Simulation summary

Q: What does rVV10 give for V_S^{0} (site 2 of 2) in Al4TeSeS2 in P3m1 (72-atom host supercell, chemical potentials taken from the elemental phases)?
A: The formation energy is 4.06 eV.

Q: What does SevenNet-0 (machine-learned potential) give for a neutral Ge vacancy (next to 3 Ge and 1 Sn) in SnGe3 in P63mc (32-atom cell, Ge-rich)?
A: The formation energy is 1.08 eV.

Task: estimate the SevenNet-0 (machine-learned potential) result for a neutral Li interstitial in Cs2PtCl6 in Fm-3m (36-atom cell, from the pure elements).
Answer: formation energy -2.42 eV

Task: estimate the DFT-LDA result for a neutral Mo vacancy in TaMoS2Se2 in P-6m2 (24-atom cell, from the pure elements) (remark: doubtful: it includes the strain energy of another functional's geometry).
Answer: formation energy 5.41 eV

Task: estimate the DFT (PBE) result for a neutral Al vacancy in GaAlN2 in C222 (under -1.5% of biaxial strain in the (110) plane ({100} on the underlying cubic axes), 32-atom cell, from the pure elements) (remark: doubtful: it includes the strain energy of another functional's geometry).
Answer: formation energy 9.31 eV

Q: What does DFT (r2SCAN) give for Ru_Ge^{0} in Ru4GeSi3 in R3 (32-atom host supercell, chemical potentials taken from the elemental phases) (remark: doubtful: it includes the strain energy of another functional's geometry)?
A: The formation energy is 2.26 eV.

Q: What does PBE+D3(BJ) give for V_S^{0} (site 2 of 3) in WMoS3Se in P3m1 (24-atom host supercell, chemical potentials taken from the elemental phases)?
A: The formation energy is 3.41 eV.

Q: What does DFT (PBEsol) give for B_i^{0} in Pt-Sn compound Pt2Sn3 in P63/mmc (30-atom supercell, Sn-rich conditions)?
A: The formation energy is 2.33 eV.

Q: What does DFT-LDA give for Se_S^{0} in Al4Se3S in P3m1 (32-atom host supercell, chemical potentials taken from the elemental phases) (remark: doubtful: it includes the strain energy of another functional's geometry)?
A: The formation energy is 0.43 eV.

Q: What does DFT (PBE) give for Ag_As^{0} (4-fold site) in cerium silver zinc arsenide CeAgZnAs2 in P3m1 (30-atom host supercell, chemical potentials taken from the elemental phases)?
A: The formation energy is 2.47 eV.

Q: What does DFT (PBE) give for V_N^{0} (next to 1 Ga and 3 In) in indium gallium aluminum nitride In2GaAlN4 in Pm (32-atom host supercell, chemical potentials taken from the elemental phases)?
A: The formation energy is 1.54 eV.

Task: estimate the vdW-DF result for O_i^{0} in α′-Ag3In in Pm-3m (32-atom supercell, In-rich conditions) (remark: doubtful: it includes the strain energy of another functional's geometry).
Answer: formation energy -0.47 eV